Calculated properties

Compound & System & Functional & Remark & Result \\
\hline
HCOOH* → COOH* + H* on Ir(111) precovered with 2.9 CH2CHCH2/nm² & periodic surface cell of 1.03 square nanometres & harmonic transition-state theory on r2SCAN+rVV10//rev-vdW-DF2 & the same calculation in rev-vdW-DF2 missed its lab check on clean surfaces' barriers & log10 of the forward rate constant in s⁻¹ at 200 °C 4.7; log10 of the forward rate constant in s⁻¹ at 300 °C 5.9; log10 of the forward rate constant in s⁻¹ at 400 °C 6.8; log10 of the reverse rate coefficient in s⁻¹ per surface site at 300 °C, for unit coverages of the reacting species -2.4 \\
the reaction N2H4* + Cl* → NH2NH* + HCl* on Rh(211) precovered with 5.6 Cl per nm² & 1.07 nm² cell & harmonic transition-state theory on optB88-vdW//rev-vdW-DF2 & the same calculation in rev-vdW-DF2 missed its lab check on clean surfaces' barriers & log10 k_fwd (s⁻¹ per site, unit coverages) at 200 °C -1.6; log10 k_fwd (s⁻¹ per site, unit coverages) at 300 °C 1.1; log10 k_fwd (s⁻¹ per site, unit coverages) at 400 °C 3.0; log10 of the reverse rate coefficient in s⁻¹ per surface site at 300 °C, for unit coverages of the reacting species 6.3 \\
formation of C* and F* from surface-bound CF on the (0001) facet of Ru with preadsorbed I at an areal density of 5.9 nm⁻² & periodic surface cell of 1.02 square nanometres & harmonic transition-state theory on rev-vdW-DF2 & this method missed its lab check on clean surfaces' barriers & log10 of the forward rate constant in s⁻¹ at 200 °C 1.6; log10 of the forward rate constant in s⁻¹ at 300 °C 3.6; log10 of the forward rate constant in s⁻¹ at 400 °C 5.0; log10 of the reverse rate coefficient in s⁻¹ per surface site at 300 °C, for unit coverages of the reacting species 1.7 \\
the reaction MoHCp(CO)3* → MoHCp(CO)2* + CO* on Mo(110) precovered with 9.1 CO per nm² & 1.75 nm² cell & harmonic transition-state theory on RPBE//rev-vdW-DF2 & the saddle has no imaginary mode on a rigid slab; may be too fast, as any rise to the separated fragments isn't counted & log10 of the forward rate constant in s⁻¹ at 200 °C 10.8; log10 of the forward rate constant in s⁻¹ at 300 °C 11.2; log10 of the forward rate constant in s⁻¹ at 400 °C 11.4 \\